{"formula": "amorphous-phase InGaZnO4", "case": "Ga atom (bonded to 5 O; 3.99 Å from the defect) at an O vacancy holding one H (charge -1; as H on metal; the missing O was bonded to 3 In and 1 Zn; nearest metals Zn at 1.7 Å, In at 2.0 Å, In at 2.3 Å, In at 2.3 Å and Zn at 3.0 Å)", "xc": "HSE06 on r²SCAN geometries", "remark": "such values missed their lab check; a learned potential made the glass; it may ionize in a larger cell; metals trap two of the electrons, and in HSE06 such forms are almost never as stable as charge +1", "⁷¹Ga C_Q [MHz]": 11.8}
{"formula": "amorphous-phase Ga2O3", "case": "Ga atom (bonded to 5 O at 1.87 to 1.96 Å) (the higher in coupling of 2 such), quenched structure 3, no defects", "xc": "LAK on r²SCAN geometries", "remark": "such values missed their lab check; a learned potential made the glass", "⁷¹Ga C_Q [MHz]": 15.0}